Computed values

According to rev-vdW-DF2, niobium replacing one silicon atom 2.3 Å beneath the tetragonal MoSi2(110) surface terminated by molybdenum and silicon has a Δz of Nb from the topmost clean-surface atoms (positive outward) of -2.02 Å, a Nb displacement from the ideal lattice site of 0.24 Å, a closest niobium–molybdenum contact distance of 2.51 Å, a closest niobium–silicon contact distance of 2.66 Å, a Bader net atomic charge Q(Nb) of 0.85 e and a maximum displacement of the host atoms of 0.35 Å.
According to RPBE on rescaled rev-vdW-DF2 geometries, the Nb_Ru defect 3.0 Å below the Ru(10-10) surface (remark: the same calculation in rev-vdW-DF2 missed its lab check on pure metals) has a substitutional energy of Nb at the Ru site (μ_Nb and μ_Ru from the pure solids) of -0.84 eV and an E_seg (vs. equivalent site 4.6 Å deep, negative when this site is preferred) of -0.24 eV.
At the r2SCAN on HSE06 geometries level, Sc at the La position in A-type La2O3 (charge +1, spin 1/2, about Cs symmetry, nucleus: Sc with 4 O at 1.99 to 2.02 Å, part of the defect, 3.15 Å from the atom with the most spin) shows a Voronoi spin population of the atom of -0.011 electrons.
At the RPBE//r2SCAN+rVV10 level, the reaction Hf(NMe2)4 → Hf(NMe2)3* + NMe2* (dissociative adsorption) on clean rutile SnO2(110) (A = 1.29 nm² per surface cell) (remark: r2SCAN+rVV10 missed its lab check on barriers; a higher saddle may lie on the way; an electron probably moves on adsorption; charge probably enters the slab's conduction band, so it's sensitive to the k-mesh and method; its electronic state is in doubt; sensitive to the slab's thickness; the saddle covers only a later part of the step; the surface has already gained unpaired spins) shows a transition-state energy relative to the adsorbed state of 0.07 eV.
According to HSE06 on r2SCAN geometries, an O atom (bonded to 2 In and 1 Ga; 3.61 Å from the defect) at interstitial H (charge +1; as a hydroxyl; nearest metals In at 2.5 Å, In at 2.6 Å, In at 2.7 Å, Ga at 2.8 Å and Ga at 2.8 Å) in amorphous In-Ga oxide (In:Ga = 1:1) (remark: such values missed their lab check; a learned potential made the glass; includes a lasting rearrangement of the glass) has a ¹⁷O quadrupolar coupling constant C_Q of 5.79 MHz.
At the PBEsol on r2SCAN geometries level, Nb at the Mo position in orthorhombic MoN (space group Pnma) (element-rich limits at μi = μi(pure element) or where a vacancy formation energy reaches zero, other compounds neglected) (remark: not checked against measurements; the perfect host can distort, which makes this less sure) shows a heat of solution of bulk niobium at the Mo-rich limit of -1.14 eV and a heat of solution of bulk niobium at the N-rich limit of -2.21 eV.
According to r2SCAN+rVV10, a single O adatom on clean TiC(100) has a d_min(adatom–C) at the lowest-energy adsorption site of 1.36 Å, a height above the topmost atom of the clean surface at the most stable adsorption site of 1.15 Å, a Bader charge at the most stable site of -1.15 e and an absolute Hirshfeld spin moment of the adatom at its most stable site of 0.00 μ_B.
At the RPBE//rev-vdW-DF2 level, HCHO on acac-precovered Rh(111) (1.9 acac/nm²) (1.57 nm² cell, acac: acetylacetonate) (remark: the same calculation in rev-vdW-DF2 missed its lab check on clean surfaces) shows an adsorbate binding energy (negative = attractive) of -0.21 eV.
According to rev-vdW-DF2, the band of the symmetric Mo-F stretch of F bonded to three Mo (2 modes per cell) at the reacting site before the step WF4* → WF3* + F* (earlier: WF6 dissociates at its bond to F, then the fragment gives F to the face) on bare Mo(110) (1.1 nm² cell) has a ⟨d⟩ of the stretching bonds of 2.187 Å.
At the PW6B95-D3(BJ)//ωB97X-D3(BJ) level, the gas-phase ligand exchange InF3 + SiH(CH3)3 → InHF2 + SiF(CH3)3 (remark: not checked against measurements) shows a singlet TS enthalpy relative to isolated reactants (T = 298 K) of -31.8 kJ mol⁻¹.
According to rev-vdW-DF2, gaseous Ti(C17H29)(C7H7) (C17H29 has SMILES CC(C)(C)c1cc(C(C)(C)C)[c-](C(C)(C)C)c1, C7H7 has SMILES C1=CC=C[CH-]C=C1) (from the crystal with space group P21/c, 4 formula units per primitive cell, hypothetical packing copied from the Zr analogue) has a total dipole moment μ_tot of 2.41 D and an average length of the Ti–C bonds of 2.274 Å.
According to rev-vdW-DF2//r2SCAN+rVV10, the reaction H(g) → H(surface) on clean Ag(111) surface after uptake of 27.8 H atoms/nm² (surface area of 0.86 nm² per cell) (remark: r2SCAN+rVV10 missed its lab check; a rebuilt layer, which a real surface needn't reach) has a mean reaction energy between zero coverage and this coverage of -2.02 eV.
At the r2SCAN with a full core hole level, an O atom (neighbours Ga at 1.83 Å (which has 4 O), Ga at 1.83 Å (4 O), Zn at 1.95 Å (4 O)) in a-Ga-Zn-O (cation ratio Ga:Zn = 1:1) (quenched, defect-free, sample ID 5, 1 eV broadening applied, energy calibrant: measured ZnO peak) (remark: not checked against measurements; a learned potential made the glass) shows an O K-edge XAS peak cross-section (1st of 2 peaks) of 1.47 Mb and an oxygen K-edge photoabsorption cross section at peak 2 of 2 of 0.38 Mb.
According to harmonic transition-state theory on RPBE//rev-vdW-DF2, the reaction ScCp2* + AlH(CH3)2Cl* → Sc(CH3)Cp2* + AlH(CH3)Cl* on Al/Sc-terminated Al3Sc(111) (remark: an adsorbate's ring lies on the surface, and has nearly left its metal; only an estimate, as no saddle converged) has a common logarithm of the rate constant of the back reaction in s⁻¹ per site, at 300 °C and unit coverages of 8.1.
At the r2SCAN on HSE06 geometries level, Ir at the Al position in wurtzite AlN (charge +1, spin 1/2, about C1 symmetry, nucleus: Al with 4 N at 1.88 to 1.92 Å, 3.23 Å from the atom with the most spin) (remark: the isotropic part lacks core polarization) shows an a_iso(²⁷Al) of 11.7 MHz and a b(²⁷Al) = (A∥ − A_iso)/2 of 0.96 MHz.
According to HSE06, substitutional germanium (Ge_Hf) near the interface in an amorphous HfO2-on-SiO2 stack, both layers amorphous (distance to interface 2 = 0.1 Å, in a-HfO2, O coordination number 7) (remark: one site in one model; the glass itself may hold the carrier; includes a wider rearrangement of the stack; involves a charge at which the stack's own anions bond to each other; this method missed its lab check) has an ε(+2/0) − E_VBM, a-HfO2 of 0.93 eV, a depth of the (+2/0) defect level below the conduction band edge of amorphous HfO2 of 4.62 eV, an ε(+2/0) − E_VBM, a-SiO2 of 1.40 eV and a depth of the (+2/0) defect level below the conduction band edge of amorphous SiO2 of 6.08 eV.